With r2SCAN, we obtain for Al2 Co3 Y1 (P6/mmm) a density of 6.00 g/cm³.
With HSE06, we obtain for Sr3Mn2FeO9 (P-3m1) a calculated gap of one spin of 2.00 eV.
Calculations on B2 Ho1 Ru3 (P6/mmm) with r2SCAN yield a mean Bader basin volume (Ho) of 14.7 Å³, a mean Bader basin volume (Ru) of 15.8 Å³ and a mean Bader basin volume (B) of 7.9 Å³.
Calculations on In1 Nd3 S6 (Pnnm) with r2SCAN yield an electron density of states mass of 0.64 m_e, an effective density of conduction states at 300 K of 1.3e+19 per cm³, a distance to the next conduction band of 0.00 eV, a hole mass of 1.6 m_e, a hole density of states mass of 4.2 m_e and an effective density of valence states at 300 K of 2.2e+20 per cm³.
Calculations on Au1 Li1 Mg1 Sn1 (F-43m) with HSE06 yield a calculated band gap of 0.00 eV.
Calculations on Ag3 Ba2 Bi4 Sc1 (P-4m2) with r2SCAN+rVV10 yield a field gradient Vzz (Ba) of -0.48 ×10²¹ V/m², a field gradient's asymmetry (Ba) of 0.37, a quadrupole coupling size (Ba) of 2.72 MHz, a highest NQR line (Ba) of 1.39 MHz, a field gradient Vzz (Sc) of -0.07 ×10²¹ V/m² and a field gradient's asymmetry (Sc) of 0.00.
Calculations on C14H22Cd2N6O12 (P-1) with r2SCAN+rVV10 yield a shear modulus of 8.3 GPa, a Young's modulus of 22.0 GPa, a Poisson ratio of 0.33, a density of 2.21 g/cm³, a hydrostatic bulk modulus of 19.8 GPa and a universal anisotropy index of 2.3.
Calculations on Bi1 Ge2 Hf1 O8 (I-4m2) with r2SCAN yield a field gradient Vzz (Bi) of 11.6 ×10²¹ V/m², a field gradient's asymmetry (Bi) of 0.00, a quadrupole coupling size (Bi) of 118 MHz, a highest NQR line (Bi) of 19.7 MHz, a field gradient Vzz (Hf) of 4.02 ×10²¹ V/m² and a field gradient's asymmetry (Hf) of 0.00.
Calculations on Ir1 Sc6 Te2 (P-62m) with r2SCAN yield a net magnetic moment of 0.09 μB per atom.
With r2SCAN with spin–orbit coupling, we obtain for C6H15N3O7 (P21) a valence spin splitting of 0.00 meV and a conduction spin splitting of 0.00 meV.
With r2SCAN, we obtain for LaNiGe3 (I4mm) a states at the Fermi level of 0.22 per eV per atom.
Calculations on HfNiZn5 (P4/mmm) with r2SCAN yield a states at Fermi level with spin-orbit coupling of 0.35 per eV per atom and a cohesive energy with spin-orbit coupling of 2.77 eV/atom.
Calculations on Cs2AgCl2F2 (Cmce) with r2SCAN+rVV10 yield a net magnetic moment of 0.14 μB per atom.
With r2SCAN+rVV10, we obtain for Cs1 Gd1 Mn1 S3 (Cmcm) a distance to the next valence band of its spin of 0.00 eV.
Calculations on Au1 Cs1 Te1 (Pmma) with GW (G0W0@r2SCAN) yield a quasiparticle weight at valence top of 0.77, a quasiparticle weight at conduction bottom of 0.81, a calculated band gap with spin-orbit coupling of 2.27 eV and a calculated least direct gap with spin-orbit coupling of 2.27 eV.
With r2SCAN, we obtain for Ca1 La5 Mg6 (Cmmm) a shear modulus of 18.3 GPa, a Young's modulus of 46.0 GPa, a Poisson ratio of 0.26, a density of 3.86 g/cm³, a hydrostatic bulk modulus of 31.4 GPa and a universal anisotropy index of 3.2.
With r2SCAN, we obtain for Bi1 In2 O8 W1 (Cmmm) an elastic constant (C11) of 397 GPa, an elastic constant (C12) of 26.8 GPa, an elastic constant (C13) of 129 GPa, an elastic constant (C22) of 271 GPa, an elastic constant (C23) of 115 GPa and an elastic constant (C33) of 357 GPa.
Calculations on Cl7 Mn2 Tl2 (C2/m) with r2SCAN+U+rVV10 yield an energy above hull of 66 meV/atom, a density of 4.60 g/cm³ and a formation energy with spin-orbit coupling of -1.287 eV/atom.
With r2SCAN+rVV10, we obtain for Ba5Sn2P6 (Pbam) an elastic constant (C44) of 19.6 GPa, an elastic constant (C55) of 17.1 GPa and an elastic constant (C66) of 32.4 GPa.
Calculations on CaAu2SnSe4 (I222) with HSE06 yield a calculated least direct gap of 1.96 eV, a calculated band gap with spin-orbit coupling of 1.74 eV and a calculated least direct gap with spin-orbit coupling of 1.91 eV.
With r2SCAN+U, we obtain for O4 Pu1 Rb2 Sr1 (P2/m) a formation energy of -2.67 eV per atom.
With r2SCAN, we obtain for Ba1 Cs2 Np1 O5 (Immm) a nearest neighbours (Np–O) of 2.02 Å, a nearest neighbours (Ba–O) of 3.02 Å and a nearest neighbours (Cs–O) of 3.04 Å.
With r2SCAN+U, we obtain for Co2 F8 Mg1 Na1 (Cmmm) a volume of 11.7 Å³ per atom.
Calculations on As2 Rh1 Si3 (P1) with r2SCAN with spin–orbit coupling yield a valence spin splitting of 19 meV and a conduction spin splitting of 10 meV.